DFT results

Compound & System & Theory & Remark & ΔE_rxn for the ligand-uptake step [eV] \\
\hline
α-AlF3(11-20) & reaction Al(NMe2)2* + F* + Ga(NMe2)3(g) → Al(NMe2)3* + GaF(NMe2)2(g) at a top Al atom (originally bonded to 5 F), 1.39 nm² cell & HSE06-D3(BJ)//r2SCAN+rVV10 & not checked against measurements; a state may be metastable & 1.41 \\
CoCl2(10-14) with a single CoCl2 unit added & reaction Co(acac)* + Cl* + Hacac(g) → Co(acac)2* + HCl(g) at the added Co atom (originally bonded to 4 Cl), 1.49 nm² surface cell & r2SCAN+rVV10 & not checked against measurements & 0.10 \\
fluorinated (-111) surface of monoclinic HfO2 with 18.3 F atoms per nm² & reaction HfH3* + F* + H2(g) → HfH4* + HF(g) at a top Hf atom (originally bonded to 6 F; already out on the surface, 6.3 Å from its lattice site), after surface restructuring, in a cell of 1.31 nm² & RPBE//r2SCAN+rVV10 & not checked against measurements; includes a rearrangement of the surface; the last uptake includes an O atom's return to its site; the surface has many rebuilt forms, and lower ones may exist; the surface is metastable, as it has a lower form & 1.22 \\
(0001) surface of β-Si3N4 covered with 6.0 F/nm² and 6.0 NH/nm² & reaction Si* + F* + Htfac(g) → Si(tfac)* + HF(g) (tfac = trifluoroacetylacetonate) at a top Si atom (originally bonded to 3 N and 1 F), 1.50 nm² surface cell & RPBE//r2SCAN+rVV10 & not checked against measurements & 1.42 \\
LiF (100) & reaction Li* + F* + iPrOH(g) → Li(OiPr)* + HF(g) at a top Li atom (originally bonded to 5 F), 1.18 nm² surface cell & RPBE//r2SCAN+rVV10 & not checked against measurements & 1.50 \\
NiF2(110) & reaction NiI* + F* + HI(g) → NiI2* + HF(g) at a top Ni atom (originally bonded to 5 F), 1.20 nm² cell & rev-vdW-DF2//r2SCAN+rVV10 & not checked against measurements; its electronic state is in doubt & 0.35 \\
ZnF2(110) with one added ZnF2 unit & reaction Zn(PMe3)* + PMe3(g) → Zn(PMe3)2* at the added Zn atom (originally bonded to 5 F), 1.65 nm² cell & HSE06-D3(BJ)//r2SCAN+rVV10 & not checked against measurements; a state may be metastable & -1.23 \\
GaF3(01-12) with a single GaF3 unit added & reaction Ga* + F* + Si(CH3)3(OCH3)(g) → Ga(OCH3)* + SiF(CH3)3(g) at the added Ga atom (originally bonded to 6 F), 2.01 nm² surface cell & rev-vdW-DF2//r2SCAN+rVV10 & not checked against measurements; a state may be metastable & -0.92 \\
SrF2(111) & reaction Sr(dmae)* + F* + Hdmae(g) → Sr(dmae)2* + HF(g) (dmae = 2-dimethylaminoethoxide) at a top Sr atom (originally bonded to 7 F), 1.29 nm² cell & HSE06-D3(BJ)//r2SCAN+rVV10 & not checked against measurements; crowded by its periodic images & 0.18 \\
fluorinated α-Al2O3 (0001) surface with an F coverage of 10.2 nm⁻² & reaction Al* + F* + CF3COOH(g) → Al(CF3COO)* + HF(g) at a top Al atom (originally bonded to 3 F and 3 O), after surface restructuring, in a cell of 1.37 nm² & r2SCAN+rVV10 & not checked against measurements; the surface has many rebuilt forms, and lower ones may exist & -0.99 \\
fluorinated (110) surface of rutile SnO2 bearing 9.3 F atoms per nm² & reaction Sn* + F* + iPrOH(g) → Sn(OiPr)* + HF(g) at a top Sn atom (originally bonded to 5 O and 1 F), 1.29 nm² surface cell & RPBE//r2SCAN+rVV10 & not checked against measurements; a state may be metastable; sensitive to the slab's thickness & 0.61 \\
FeCl2 (10-14) & reaction Fe* + CH3CN(g) → Fe(CH3CN)* at a top Fe atom (originally bonded to 5 Cl), 1.50 nm² surface cell & RPBE//r2SCAN+rVV10 & not checked against measurements; its electronic state is in doubt & -0.30 \\
fluorinated anatase TiO2(101), with 10.3 F per nm² & reaction TiI* + F* + HI(g) → TiI2* + HF(g) at a top Ti atom (originally bonded to 4 O and 2 F), 1.16 nm² surface cell & HSE06-D3(BJ)//r2SCAN+rVV10 & not checked against measurements; a state may be metastable & 0.34 \\
MnCl2(10-14) & reaction Mn* + Cl* + CF3COOH(g) → Mn(CF3COO)* + HCl(g) at a top Mn atom (originally bonded to 5 Cl), 1.58 nm² cell & ωB97M-V//r2SCAN+rVV10 & not checked against measurements & 0.10 \\
β-ZrF4(100) with one extra ZrF4 unit & reaction Zr(CH3COO)2* + F* + CH3COOH(g) → Zr(CH3COO)3* + HF(g) at the added Zr atom (originally bonded to 6 F), 1.54 nm² surface cell & RPBE//r2SCAN+rVV10 & not checked against measurements; crowded by its periodic images & 0.26 \\
InF3(01-12) & reaction In(dmae)2* + F* + Hdmae(g) → In(dmae)3* + HF(g) (dmae = 2-dimethylaminoethoxide) at a top In atom (originally bonded to 6 F), 1.17 nm² cell & ωB97M-V//r2SCAN+rVV10 & not checked against measurements; crowded by its periodic images & 0.26 \\
bare bixbyite Sc2O3(111) & reaction Sc* + CH3COOH(g) → Sc(CH3COO)* + H* (on O) at a top Sc atom (originally bonded to 5 O), 1.67 nm² cell & rev-vdW-DF2//r2SCAN+rVV10 & not checked against measurements; a state may be metastable & -2.07 \\
clean CaO(100) surface & reaction Ca(tfac)* + Htfac(g) → Ca(tfac)2* + H* (on O) (tfac = trifluoroacetylacetonate) at a top Ca atom (originally bonded to 5 O), 1.37 nm² surface cell & r2SCAN+rVV10 & not checked against measurements & -2.53 \\
(100) surface of β-ZrF4 & reaction Zr(tfac)* + F* + Htfac(g) → Zr(tfac)2* + HF(g) (tfac = trifluoroacetylacetonate) at a top Zr atom (originally bonded to 6 F), 1.54 nm² surface cell & HSE06-D3(BJ)//r2SCAN+rVV10 & not checked against measurements; a state may be metastable; crowded by its periodic images & -0.04 \\
CuI (110) & reaction Cu(PMe3)* + PMe3(g) → Cu(PMe3)2* at a top Cu atom (originally bonded to 3 I), 1.52 nm² surface cell & HSE06-D3(BJ)//r2SCAN+rVV10 & not checked against measurements; includes a rearrangement of the surface & -0.99 \\
fluorinated bixbyite In2O3(111), with 3.4 F per nm² & reaction In* + F* + Htfac(g) → In(tfac)* + HF(g) (tfac = trifluoroacetylacetonate) at a top In atom (originally bonded to 3 O and 3 F), 1.78 nm² cell & RPBE//r2SCAN+rVV10 & not checked against measurements; a state may be metastable & 0.90 \\
GaN(0001), with three F for every four top Ga atoms & reaction Ga* + F* + HCOOH(g) → Ga(HCOO)* + HF(g) at a top Ga atom (originally bonded to 3 N and 3 F), 1.40 nm² cell & r2SCAN+rVV10 & not checked against measurements; the polar slab has an unscreened field & -1.40 \\
CaF2(111) & reaction Ca* + F* + Ga(NMe2)3(g) → Ca(NMe2)* + GaF(NMe2)2(g) at a top Ca atom (originally bonded to 7 F), 1.52 nm² cell & RPBE//r2SCAN+rVV10 & not checked against measurements & 1.75 \\
(110)-oriented α-PdCl2 & reaction Pd* + en(g) → Pd(en)* (en = ethylenediamine) at a top Pd atom (originally bonded to 4 Cl), 1.55 nm² surface cell & rev-vdW-DF2//r2SCAN+rVV10 & not checked against measurements & -1.50 \\